DFT results

Q: What does r²SCAN+rVV10 give for layered hexagonal (held flat) ZnO with Mn on 4.17% of the cation sites (stress-free, one quasi-random Zn46Mn2O48 cell)?
A: The effective coordination number of Zn is 4.4, the mean bond length of Zn is 2.025 Å, the effective coordination number of Mn is 4.7, the mean bond length of Mn is 2.090 Å, the effective coordination number of O is 4.4 and the mean bond length of O is 2.027 Å.

Q: What does r²SCAN+rVV10 give for zincblende ZnS with 16.7% Cd cation substitution (unstressed, disorder represented by a single Zn40Cd8S48 quasirandom cell)?
A: The effective coordination number of Zn is 4.0, the mean bond length of Zn is 2.332 Å, the effective coordination number of Cd is 4.0, the mean bond length of Cd is 2.504 Å, the effective coordination number of S is 3.9 and the mean bond length of S is 2.352 Å.

Q: What does r²SCAN+rVV10 give for vacancy-compensated Ti-doped rocksalt Zn0.67Mg0.33O (Ti on 4.17% and vacancies on 4.17% of all cation sites) (unstressed, disorder represented by a single Zn28Mg16Ti2O48 quasirandom cell)?
A: The effective coordination number of Zn is 5.9, the mean bond length of Zn is 2.119 Å, the effective coordination number of Mg is 5.9, the mean bond length of Mg is 2.096 Å, the effective coordination number of Ti is 5.9 and the mean bond length of Ti is 1.975 Å.

Task: estimate the r²SCAN+rVV10 result for w-ZnO:Cd with Cd at 8.33% of cation sites ((0001) film, ε_xx = ε_yy = -2%, single SQS cell (Zn44Cd4O48)).
Answer: effective coordination number of Zn 4.0, mean bond length of Zn 1.957 Å, effective coordination number of Cd 4.0, mean bond length of Cd 2.154 Å, effective coordination number of O 3.9 and mean bond length of O 1.966 Å